We ran r2SCAN+rVV10 with HSE06 band edges on AlSb(110) (F-43m) covered by SnSe(010) (Cmcm) and found that its valence band offset ΔE_v (positive if lower in AlSb) is -0.549 eV and its conduction band offset ΔE_c (positive if lower in AlSb) is -1.61 eV.

We ran r2SCAN+rVV10 with HSE06 band edges on GaAs(110) (F-43m) covered by Te3SeO8(001) (P-1) and found that its valence band offset ΔE_v (positive if lower in GaAs) is -2.54 eV and its conduction band offset ΔE_c (positive if lower in GaAs) is 0.0716 eV.